First-principles data

The (01-12) surface of ScTi2B6 [R-3m] was studied in r2SCAN, where its surface energy equals 3.26 J/m².

Within PBEsol, with HSE06's band energies, hexagonal SrZnOTe [P6$_3$mc, No. 186] (carriers: holes) is found to have an acoustic phonons' share of the holes' resistance, to the nearest 5% of 5 % and a holes' density-of-states mass on HSE06's bands of 0.59 mₑ.

The (110) surface of HfRhBi [F-43m] was studied in r2SCAN+rVV10, where its work function equals 4.02 eV.

A (01$\bar{1}$3) slab of trigonal Ga$_2$AlAs$_3$ [P3m1, No. 156] was studied in r2SCAN, where its surface energy equals 0.87 J/m².